r2SCAN predicts that the (100) surface plane of ThAuH [Cmcm, No. 63] has a WF of 3.10 eV.
r2SCAN predicts that the (120) surface plane of SiN [Pnnm, No. 58] (remark: may be polar) has a surface energy σ of 2.06 J/m^2.
r²SCAN+rVV10 gives SnNbO₃F [P2₁/c, No. 14] a total magnetic moment per atom of 0.00 μB per atom.
r²SCAN+rVV10 gives KNaCdTe₂ [Pnma, No. 62] a shear modulus G of 13 GPa and a tensile modulus of 32 GPa.